Calculated properties

## the aqueous cleavage of the Si-P bond of SiF3-PH2 (a cluster model of phosphorus-doped silicon) by water, 3 further explicit waters, in pure water, associative path
r²SCAN-D4/SMD//B3LYP-D4 results
remark: this method missed its lab check
Gibbs energy of the product complex relative to the separated reactants (25 °C): -62.9 kJ/mol

## surface reaction SiBr2N(CH3)2_ads → SiBrN(CH3)2_ads + Br_ads on C54-type TiSi2(131) terminated by both Si and Ti atoms (axis convention a < b < c)
harmonic transition-state theory on r²SCAN+rVV10//rev-vdW-DF2 results
remark: the same calculation in rev-vdW-DF2 missed its lab check on barriers; a bond is so stretched that an adsorbate may be little more than its pieces; the path may not begin at the reactant's pose
log10 of the forward rate constant in s⁻¹ (200 °C): 11.0
log10 of the forward rate constant in s⁻¹ (300 °C): 11.0
log10 of the forward rate constant in s⁻¹ (400 °C): 11.0

## In vacancy near the interface of pseudomorphic In0.5Ga0.5As on InP(001), interface 1, 6.7 Å into InP, 4×P coordination
TASK results
remark: one site in one model; the defect moves or rebonds away from this site; not converged with the cell's size; the same calculation in HSE06 missed its lab check
effective correlation energy U (charge 0): 0.07 eV
effective correlation energy U (charge -1): -0.83 eV
effective correlation energy U (charge -2): 0.47 eV

## SiGe (F-43m) with Be on 6.25% of the Si sites (1.5×10²¹ cm⁻³), ordered alloy, periodic array of neutral dopants, at the undoped r2SCAN lattice, no spin-orbit coupling
r²SCAN results
remark: the same calculation in HSE06 missed its lab check
computed change in the band gap on doping (between the host-like band edges): -0.112 eV

## amorphous ternary oxide containing indium and zinc in a mole ratio of 2 to 1, In atom (bonded to 5 O; to 6 O without the defect; 3.41 Å from the defect) at an O vacancy holding one H (charge +1; as H on metal; the missing O was bonded to 3 In; nearest metals In at 2.1 Å, In at 2.2 Å, In at 2.5 Å, Zn at 3.1 Å and Zn at 3.1 Å)
r²SCAN results
remark: such values missed their lab check, which had only other elements; a learned potential made the glass
quadrupole coupling C_Q of ¹¹⁵In: 241 MHz
field-gradient asymmetry η: 0.53

## uncharged 180° domain wall in an NbOI2-type monolayer of NbOClBr (Cl above, Br below), started within a pair of chains, two walls per 2 cells
r²SCAN+rVV10 results
remark: not checked against measurements; the wall may be at a saddle, and functionals differ widely
wall energy (negative if stripes are preferred): 0.91 meV/Å
peak polar displacement between the walls as a share of the uniform layer's: 0.96

## beta-Si3N4 (P63/m), Os on Si's site, charge -1, spin 1/2, about Cs symmetry, nucleus: Os with 5 N at 1.89 to 2.46 Å, part of the defect and with the most spin
DD-PBE0 on HSE06 geometries results
remark: transition-metal guests' couplings missed their lab check; much of the isotropic part may be the PAW potential's error; the PAW potential made test molecules' isotropic parts too large; the orbital term is left out, and may be large; the isotropic part lacks core polarization
isotropic ¹⁸⁹Os hyperfine coupling a: -171 MHz

## wurtzite AlN (P63mc), Sc on Al's site next to Si on Al's site, charge 0, spin 1/2, about C1 symmetry, nucleus: Al with 4 N at 1.87 to 1.90 Å, 5.32 Å from the atom with the most spin
PBEsol on HSE06 geometries results
remark: the sign means little, as η is near 1
quadrupole coupling eQVzz/h of ²⁷Al: 1.87 MHz

## gaseous SiF(NH2), name: amidofluorosilicon
binary-encounter-Bethe (BEB) theory on G0W0 levels//ωB97X-D3(BJ) results
remark: this method missed its lab check
peak total electron-impact ionization cross section: 6.93 Å²

## Me-amd adsorbed on Ru(10-15) precovered with 17.7 Si per nm², 1.35 nm² cell, Me-amd: N,N'-dimethylacetamidinate
rev-vdW-DF2 results
remark: this method missed its lab check on clean surfaces; the surface itself rearranges; the layer rearranges into a lower form than its reference; the layer is metastable
formation energy (against CH4(g), NH3(g) and H2(g)): 2.18 eV
change in adsorption energy from the clean surface (positive if weaker): 0.26 eV

## p(2×1)-O/Mo(110) (0.5 ML, threefold hollow), Ti atom (in C9H21O3Ti; bonded to 3 O, and to 2 O of the surface) of reacted Ti(OiPr)4 (split into C9H21O3Ti (on Mo and O) and C3H7O (on Mo)), adsorbed at a surface density of 0.55 × 10¹⁴ per cm²
r²SCAN ΔSCF on r²SCAN+rVV10 geometries results
remark: its lab check passed, but had no case like this; its calibration, in a metal, may not carry over; other products may be lower; less sure for a transition metal in a compound
core-level Ti 2p3/2 binding energy (from the Fermi level, calibrated to one measured line): 456.20 eV

## corundum (Al2O3), Vac_O–La_Al center, spin state with total moment 0 μB for defect charge +2 and 1 μB for defect charge +1, metastable form of the defect at charge +2
r²SCAN + one-dimensional multiphonon theory with HSE06 coupling results
remark: such values missed their lab check badly, and real capture can be far faster
direct multiphonon capture cross-section at 300 K (hole capture at charge +1): 3.1e-23 cm²

## reaction Hf(NH2)CpCl2* → Hf(NH2)CpCl* + Cl* on Hf/N-terminated HfN(100)
r²SCAN+rVV10//rev-vdW-DF2 results
remark: the same calculation in rev-vdW-DF2 missed its lab check
activation barrier from the adsorbed reactant: 0.32 eV

## Al2O3/SiO2 gate stack on Si(001), O atom (bonded to 2 Si at 1.62 to 1.68 Å with an angle of 132°; 3.5 Å from the defect's centre; 0.8 Å into the amorphous SiO2 from the Si/SiO2 interface at the channel's upper face) at a Si dangling bond (backed by three Si) (charge -1; 0.2 Å into the Si from the Si/SiO2 interface at the channel's upper face) in a stack
PBEsol ΔSCF on HSE06 geometries results
remark: atoms' shifts narrowly missed their lab check; one small model of the interface
core-level O 1s binding-energy shift (relative to the same atom without the defect): -0.50 eV
initial-state part of the O 1s shift (relative to the same atom without the defect): -0.49 eV
final-state (screening) part of the O 1s shift (relative to the same atom without the defect): -0.01 eV

## Si0.5Ge0.5(100)-(2 × 1) with singly H-capped dimer atoms and 3.3 × 10¹⁴ cm⁻² of H replaced by Cl, recoil ejection of SiCl from the surface, Si at z_top − 2.00 Å (z_top = highest atom), SiCl kicked as one unit along the outward normal, bonded to the surface via 2 Si-Si and 1 Si-Ge, A = 1.22 nm², T = 0 K
PBEsol on r²SCAN geometries results
remark: not checked against measurements
frozen-atom removal energy (to take neutral SiCl far away with every atom frozen): 6.23 eV

## the reaction CCCHCHO* + O* → CCCHCO* + OH* on Ir(100)
harmonic transition-state theory on rev-vdW-DF2 results
remark: this method missed its lab check on barriers
log10 of the forward rate constant in s⁻¹ (200 °C, per site at unit coverages): -0.3
log10 of the forward rate constant in s⁻¹ (300 °C, per site at unit coverages): 2.0
log10 of the forward rate constant in s⁻¹ (400 °C, per site at unit coverages): 3.7
log10 of the backward rate constant in s⁻¹ (300 °C, per site at unit coverages): -1.0

## the reaction Hf(MeCp)(CH3)* → Hf(MeCp)* + CH3* on Si-terminated HfSi(210) (axes b < c < a)
RPBE//rev-vdW-DF2 results
remark: this method puts whole depositions too far uphill
reaction energy (each species adsorbed separately): 1.06 eV

## monoclinic ZrO2 (P21/c), interstitial N, net spin 1 μB at charge +4 and 0 μB at charge +3, in a metastable form at charge +4
HISS results
remark: one charge is never the lowest (negative U); such values missed their lab check
effective phonon energy (charge +4, along the +4/+3 configuration coordinate): 35 meV
relaxation energy (charge +3, from the geometry of charge +4): 1.47 eV
Huang Rhys factor (charge +3, from the geometry of charge +4): 35
effective phonon energy (charge +3, along the +4/+3 configuration coordinate): 37 meV
emission width at 0 K (electron capture at charge +4): 0.60 eV

## Al0.25Ga0.75N grown pseudomorphically on GaN(0001), Ga atom (bonded to 3 N at 1.96 to 2.06 Å and 1 Ga at 2.76 Å; 2.3 Å from the defect's centre; 0.9 Å into the GaN from the interface at the Ga face (0001) of GaN) at an N vacancy with added F (charge 0; 2.2 Å into the GaN from the interface at the Ga face (0001) of GaN) in a stack
r²SCAN ΔSCF on HSE06 geometries results
remark: atoms' shifts narrowly missed their lab check; one small model of the interface; the alloy is an ordered stand-in
core-level Ga 2p binding-energy shift (relative to the mean line inside the GaN without the defect): -0.26 eV

## monoclinic HfO2, H_i–Ba_Hf center, in the q = -1 charge state
r²SCAN results
remark: such values missed their lab check, which had only other elements
initial-state Hf 4f binding-energy shift from the perfect crystal (one atom 2.6 Å from the defect's centre): -0.19 eV
initial-state Hf 4f binding-energy shift from the perfect crystal (one atom 2.9 Å from the defect's centre): 0.01 eV
initial-state Hf 4f binding-energy shift from the perfect crystal (one atom 3.2 Å from the defect's centre): -0.25 eV
initial-state Hf 4f binding-energy shift from the perfect crystal (one atom 4.1 Å from the defect's centre): -0.22 eV

## splitting of surface-bound Si3H8 into adsorbed SiH3SiHSiH3 and one hydrogen adatom on the silicon-terminated (110) face of Mo3Si precovered with 14.8 fluorine atoms per square nanometer, supercell area of 1.35 nm²
RPBE//rev-vdW-DF2 results
remark: the surface itself rearranges; the layer rearranges into a lower form than its reference; it may split as it lands; counts from the reactant's rearranged layer; may include a further rebuilding of the surface; the reactant is unbound in this method, so this means little
activation barrier from the adsorbed reactant: 2.23 eV

## rhombohedral Bi2Te3, Pb_Bi center
r²SCAN+rVV10 with HSE06 band edges results
remark: this method missed its lab check
highest stable charge: 0.00 e
lowest stable charge: -1 e

## reactant complex of the gas-phase silylation Ru(Me-amd)2(CO)2 + SiH2Cl2 → Ru(Me-amd)(SiHCl2)(CO)2 + HMe-amd, singlet; HMe-amd: N,N'-dimethylacetamidine, Me-amd: N,N'-dimethylacetamidinate
ωB97X-D3(BJ) results
Ru-N distance (bond that the reaction breaks): 2.09 Å
Ru-N Mayer bond order (bond that the reaction breaks): 0.83
H-Si distance (bond that the reaction breaks): 1.47 Å
H-Si Mayer bond order (bond that the reaction breaks): 0.91
Ru-Si distance (bond that the reaction forms): 3.67 Å
Ru-Si Mayer bond order (bond that the reaction forms): 0.00

## YAl3N4 (Cm, No. 8), Li_Al center, ordered alloy, lattice site 2a, coordination shell N ×4 at avg. 1.95 Å, best-case growth for forming this defect, Δμ(Li) = -0.56 eV, Δμ(Al) = -2.23 eV w.r.t. the pure elements
r²SCAN with HSE06 band edges results
remark: the host itself is unstable; the chemical potentials are unsure; not checked against measurements
formation energy with Fermi level at valence band top (charge 0): 2.30 eV
formation energy with Fermi level at valence band top (charge -1): 4.08 eV
formation energy with Fermi level at valence band top (charge -2): 5.72 eV
formation energy with Fermi level in mid gap: 2.01 eV

## monolayer H-MoTe2 on a polar monolayer of α-In2Se3-type Ga2Te3, 2×2 on √3×√3 cells, rotated by 30°, the polar layer strained to fit, the polar layer's dipole towards H-MoTe2, which lies on its fourfold side
r²SCAN+rVV10 results
remark: not checked against measurements
valence band offset (H-MoTe2's edge minus the polar layer's): -0.548 eV
valence band edge of H-MoTe2 relative to the vacuum below the polar layer: -5.905 eV
conduction band offset (H-MoTe2's edge minus the polar layer's): 0.258 eV
conduction band edge of H-MoTe2 relative to the vacuum below the polar layer: -4.718 eV

## rutile TiO2 with 1 La for Ti and 1 interstitial Li in 16 formula units, lowest arrangement found, stress-free, space group P1, the ideal rutile cell's axes a ≤ b
LDA results
remark: the same calculation in PBEsol on the r2SCAN+rVV10 structure missed its lab check; the rutile cell is partly reconstructed; the rutile cell can't hold a distortion that may lower it
optical permittivity along a: 6.78
optical permittivity along b: 6.82
optical permittivity along c: 8.04

## a-CaMgSi2O6, reaction Si-O + NH3 → Si-NH2 + H-O of one molecule with one Si-O bond, at one 1.6 Å bond picked as typical, with the attacked Si bonded to 4 O, and the leaving O to 1 Si, 1 Mg and 1 Ca at angles of 118° and 144° to the bond
PBE0-D3(BJ) on r²SCAN+rVV10 geometries results
remark: barely checked against measurements; a learned potential made the glass; other bonds change too; probably about 0.2 eV too low, to judge by coupled cluster on molecules; the search is unsure in glasses with a metal; leaves out any barrier to the bond's final parting
transition-state energy (relative to the free gas and the empty glass): 1.96 eV

## lone Pt adatom at a square-microfaceted A step on Hf(0001)
transition-state theory on PBEsol results
remark: the same calculation in r2SCAN+rVV10 missed its lab check on barriers
rate per path of descending the step by a hop (25 °C): 1.8e-11 s⁻¹
rate per path of descending the step by a hop (100 °C): 7.7e-07 s⁻¹
rate per path of descending the step by a hop (250 °C): 0.15 s⁻¹
rate per path of descending the step by a hop (400 °C): 130 s⁻¹

## α-cristobalite SiO2(101) surface with 2.4 OSi(CH3)3 and 2.4 OH groups per nm², F atom (in C5H5F3O2; bonded to C; one of 3 alike) of reacted trifluoroacetylacetone (enol) (turned into C6H8F3O2 (with CH3 from the slab, on Si)), adsorbed at a surface density of 0.61 × 10¹⁴ per cm²
r²SCAN ΔSCF on r²SCAN+rVV10 geometries results
remark: not checked against measurements; one of several forms of this termination; other products may be lower
core-level F 1s binding-energy shift (relative to F bonded to C in gaseous Htfac): -1.33 eV
initial-state part of the F 1s shift (relative to F bonded to C in gaseous Htfac): -0.57 eV
final-state (screening) part of the F 1s shift (relative to F bonded to C in gaseous Htfac): -0.76 eV

## H solute at the Σ13 (510)/[001] symmetrical tilt grain boundary of bcc W, solute concentration at the boundary of 1 atom/0.77 nm²
PBEsol results
remark: only its sign in r2SCAN was checked against measurements
Rice-Wang change in the work of separation per solute atom (negative if embrittling) (solute at its most stable site on either fracture surface): -0.51 eV

## zinc-blende CdTe (F-43m), interstitial Cl
DD-RSH-CAM results
distance from the Cl atom to its nearest neighbour, Cd (charge +1): 2.57 Å

## A-type La2O3, Vac_La–N_O center, charge -3, spin 1/2, on the O site with 6 La at a mean 2.73 Å, about C1 symmetry, nucleus: La with 6 O at 2.38 to 2.75 Å and 1 N at 2.74 Å, 2.74 Å from the atom with the most spin, mean of 2 alike
DD-PBE0 on HSE06 geometries results
net spin on the atom (in its Voronoi cell): -0.002 electrons